{"formula": "tetragonal WCoNi2", "sg": "I4/mmm", "xc": "r2SCAN-L", "density of states within about 0.2 eV of the Fermi level [states/eV per atom]": 0.791, "mean Fermi velocity [10⁵ m/s]": 2.668}
{"formula": "orthorhombic ordered Zn0.25Cd0.75S0.25Se0.5Te0.25", "sg": "Amm2", "xc": "PBEsol+D3(BJ)", "remark": "doubtful: it includes the strain energy of another functional's geometry", "formation energy [eV/atom]": -0.43}